Computed values

| Formula | Symmetry | Case | Theory | Remark | Result |
|---|---|---|---|---|---|
| adsorbed Mo(NH)Cl5 on β-phase Mo2N(001) with a mixed Mo–N termination | - | - | rev-vdW-DF2 | some starts fell apart, so it may be short-lived | shortest molybdenum-molybdenum bond from adsorbate to surface 3.27 Å; shortest adsorbate-to-substrate Cl–Mo bond distance 2.40 Å; shortest adsorbate-to-substrate N–Mo bond distance 1.99 Å; length of the longest Mo-Cl bond within the adsorbed species 2.68 Å; adsorbate Mo–N bond length 1.90 Å; adsorbate N–H bond length 1.03 Å |
| aluminium nitride (AlN) | - | B incorporated on the Al sublattice paired with O incorporated on the N sublattice, in the q = +1 charge state | r2SCAN meta-GGA | such values missed their lab check, which had only other elements | initial-state chemical shift of the Al 2p binding energy with respect to the defect-free host, averaged over 3 atoms located 2.5 Å from the center of the defect 0.66 eV; Al 2p XPS binding energy shift from the pristine host (initial-state approximation, one atom 2.8 Å away from the defect center) 0.82 eV; initial-state chemical shift of the Al 2p binding energy with respect to the defect-free host, averaged over 2 atoms located 3.1 Å from the center of the defect 0.73 eV; initial-state chemical shift of the Al 2p binding energy with respect to the defect-free host, averaged over 2 atoms located 3.6 Å from the center of the defect 0.56 eV; Al 2p XPS binding energy shift from the pristine host (initial-state approximation, one atom 3.8 Å away from the defect center) 0.60 eV; Al 2p XPS binding energy shift from the pristine host (initial-state approximation, one atom 3.9 Å away from the defect center) 0.62 eV |
| an isolated pair of neutral Mg and La atoms | - | lowest electronic state found, positive if the La end is positive | scalar-relativistic r2SCAN | - | net electric dipole at a pair distance of 0.25 Å -1.01 D; net electric dipole at a pair distance of 0.3 Å -1.47 D; net electric dipole at a pair distance of 0.35 Å -2.22 D; net electric dipole at a pair distance of 0.4 Å -3.17 D; net electric dipole at a pair distance of 0.45 Å -1.33 D; net electric dipole at a pair distance of 0.5 Å -0.40 D |
| NH2/NH-terminated β-Si3N4(0001) with 6.0 NH2 nm⁻² and 6.0 NH nm⁻² | - | surface N atom (bonded to Si, and to W of the adsorbate; accepting an H bond from N; level with the adsorbate-free surface's top heavy atom) beside the adsorbed product of the step N-H* + WCl5 → N-WCl4* + HCl, surface coverage 0.67 nm⁻² | PBEsol ΔSCF on r2SCAN+rVV10 geometries | its lab check passed, but had no case like this; the product may have lower forms | N 1s BE (vs. E_vac of the adsorbate-free surface, one-point calibration to experiment) 401.10 eV; N 1s binding energy shift relative to the substrate peak 0.55 eV |
| clean (0001) surface of cobalt | - | reaction Hf(NMe2)4 → Hf(NMe2)3* + NMe2* (Hf(NMe2)4 = tetrakis(dimethylamido)hafnium) at a full inhibitor layer of (dimethylamino)trimethylsilane (bound by SiMe3(NMe2) → SiC5H14N* + ½ H2; 2.0 per nm²), in-plane cell area 1.47 nm², pressure of the gas 10 Pa | transition-state theory on optB88-vdW//r2SCAN+rVV10 | not checked against measurements; a structure isn't fully relaxed; from a constrained structure, not a true saddle; the final products' energy is unknown; the inhibitors move aside, over an unknown barrier; with estimated vibrations | log10 of the net rate per site in s⁻¹ at 150 °C, ignoring competing reactions -20.9; log10 of the net rate per site in s⁻¹ at 250 °C, ignoring competing reactions -17.9; log10 of the net rate per site in s⁻¹ at 350 °C, ignoring competing reactions -15.9 |
| β-ZrF4(100) slab | - | reaction Zr* + 4 F* + 2 Sn(acac)2(g) → Zr vacancy + ZrF2(acac)2(g) + 2 SnF(acac)(g) at a top Zr atom (originally bonded to 6 F), simulation cell with a 1.54 nm² cross-section parallel to the surface | RPBE//r2SCAN+rVV10 | r2SCAN+rVV10 missed its lab check on which materials etch | overall reaction energy per atom removed -0.18 eV |
| gaseous guan | - | name: the neutral radical of the N,N'-diisopropyl-2-dimethylamidoguanidinato ligand | ωB97X-D3(BJ) | - | zero-point vibrational energy (ZPVE) 7.844 eV |
| the gas-phase dissociation InCl2(NH2) → InCl(NH2) + Cl | - | - | B2GP-PLYP-D3(BJ)//ωB97X-D3(BJ) | not checked against measurements | BDE at 0 K 3.79 eV |
| silicon (100) surface, 2×1 dimer reconstruction, with one hydrogen atom on each dimer atom | - | trimethoxy(propyl)silane adsorbed, in-plane cell area 1.18 nm², pressure of the gas 10 Pa | transition-state theory on HSE06-D3(BJ)//r2SCAN+rVV10 | not checked against measurements | log10(equilibrium coverage) of the molecularly adsorbed species at 250 °C, as a fraction of sites and with reactions neglected -8.6 |
| the reaction CH3CH2CH2CH3* → CH3CH2CH2CH2* + H* on Al/Rh-terminated RhAl(110) | - | - | optB88-vdW//rev-vdW-DF2 | the same calculation in rev-vdW-DF2 missed its lab check | energy barrier for the surface reaction from the adsorbed initial state 0.97 eV; E_TS relative to the gas-phase reactant 0.41 eV |
| wurtzite GaN co-doped with Zn (25% of cation sites) and Si (25% of cation sites) | - | cell and ions relaxed to zero stress, single Ga24Zn12Si12N48 SQS cell | r2SCAN+rVV10 | not checked against measurements | stiffened longitudinal acoustic velocity along c 8.58 km/s |
| SiMe3(NMe2) adsorbed on fluorinated monoclinic ZrO2(-111), with 18.0 F per nm² | - | intact molecule, surface coverage 0.75 nm^-2 | ωB97M-V//r2SCAN+rVV10 | not checked against measurements; the surface is metastable, as it has a lower form; a bond of the surface opens | electronic adsorption energy ΔE_ads, exothermic negative -0.92 eV |
| gas-phase dissociation SiH2(SMe)⁻ → SiH(SMe)⁻ + H | - | - | ωB97M-V//ωB97X-D3(BJ) | not checked against measurements | ΔE of dissociation at 0 K 3.24 eV |
| a 3-atom Ni cluster on monolayer 1T-SnS2 | - | lowest form found, including any reaction with the surface | r2SCAN+rVV10 | this method missed its lab check; an atom lies within the surface; it reacts with the surface, and a lower structure may well be missing | E_b = [n E_adatom/slab − E_cluster/slab − (n − 1) E_slab]/n 0.03 eV; formation energy per atom relative to the bulk metal 0.44 eV; average binding energy per atom of the supported cluster, free-atom reference (positive = bound) 4.40 eV |
| proton bonded to O at the 180° domain wall on (010) in polar orthorhombic (Pca2₁) HfO2 | - | wall without tetragonal-mode reversal or polar-layer shift, one q = +1 defect per 53 Å² of wall, located at (0.25, 0.75, 0.25) in the non-polar parent cell, 3-fold O site | r2SCAN on r2SCAN+rVV10 geometries | not checked against measurements; the proton changes its anion as the wall passes; uncorrected for its images' field, which can attract the wall | abs(E_domain 1 − E_domain 2) of the defect 0.008 eV |
| zinc(II) oxide (ZnO) | P6_3mc | Ag replacing Zn at the I_2 fault, (0001) plane,, in the q = -1 charge state | r2SCAN meta-GGA | not checked against measurements | dopant segregation energy at the site closest to the fault plane, taken from the side of the polar fault with the lower dopant energy, negative values meaning segregation is favored -0.006 eV; minimum segregation energy over sites near the planar fault, for the side of the polar fault on which the defect has the lower energy, negative if bound to the fault -0.011 eV |
| zirconium monosilicide (ZrSi) | Cmcm | Zr self-interstitial, in an interstitial hole (non-split), lowest formation energy among the sites found | RPBE + dilute-defect thermodynamics with r2SCAN vibrations | not checked against measurements | log10 of the equilibrium defect concentration per lattice site at 400 °C in the stoichiometric crystal -60.7; lg c_d at thermal equilibrium, 400 °C, +0.2 at.% Si off stoichiometry, c_d per lattice site -69.1; lg c_d at thermal equilibrium, 400 °C, +0.2 at.% Zr off stoichiometry, c_d per lattice site -47.9 |
| the gas-phase reaction SeH(NEt2) → SeH(NHEt) + C2H4 | - | - | r2SCAN-D4//PBE0-D3(BJ) | not checked against measurements | reaction enthalpy at 298 K 86.5 kJ mol⁻¹ |
| bare Rh(111) | - | surface Rh atom (bonded to 9 Rh, and to N and 3 Si of the adsorbate; level with the adsorbate-free surface's top heavy atom) beside reacted trisilylamine (split into H3NSi3 (on Rh) and 6 × H (on Rh)), coverage 1.01 per nm² | r2SCAN on r2SCAN+rVV10 geometries | other products may be lower | ground-state q_Bader(Rh) 0.01 e; Q_Bader of Rh (final state, incl. core-hole charge) -0.09 e |
| pristine (110) facet of W | - | ordered monolayer of the phosphonic acid C12H11O3P (R-PO(OH)2 → RPO3H* + ½ H2, R = biphenyl-4-yl), 3.54 molecules/nm², 1 per cell | r2SCAN+rVV10 on rev-vdW-DF2 geometries | not checked against measurements | ΔE_rxn per molecule (vs uncoated surface + gas, negative if favourable) -3.56 eV; work function of the bare surface 5.02 eV |
| gaseous Mo(CO)2(N2) | - | name: dicarbonyl(dinitrogen)molybdenum | r2SCAN-D4//ωB97X-D3(BJ) | - | ionisation energy (vertical) 7.90 eV |
| h-boron nitride | - | N monovacancy paired with an interstitial H atom, at the measured lattice, charge -1, C1 but nearly Cs symmetry, atom: the defect's H, with 1 B as neighbours | r2SCAN meta-GGA | - | on-site IFC along the stiffest principal axis (rest of the lattice fixed) 26.3 eV/Å²; intermediate principal value of the onsite force-constant tensor Φ_ii (all other atoms clamped) 4.18 eV/Å²; smallest eigenvalue of the on-site force-constant matrix with all other atoms held fixed 3.08 eV/Å²; E_ZP(H) − E_ZP(D) in the harmonic approximation 82 meV |
| the aqueous cleavage of the Zr-N bond of Zr(OH)3-NHZr(OH)3 (a cluster model of the oxidised surface of a nitride of Zr) by HF2⁻ | - | 3 further explicit waters, etchant at 1 mol/L, a path on which the metal first binds the new group | PBE0-D3(BJ)/SMD//B3LYP-D4 | this method missed its lab check; no saddle was found, so a constrained structure stands in for it; includes the metal's uptake of water; the metal may hold too few waters; forms with a further bridge, which can be much lower, were left out | ΔG(TS3, Zr–N cleavage) vs. separated reactants at 25 °C -122.4 kJ mol⁻¹ |
| SF6 adsorbed on Mo(110)-(2×1)-O with 0.5 ML O in threefold hollows | - | intact molecule, surface coverage 0.89 nm^-2 | rev-vdW-DF2 | not checked against measurements; at best metastable, as a reacted form is lower in r2SCAN+rVV10 | electronic adsorption energy ΔE_ads, exothermic negative -0.23 eV |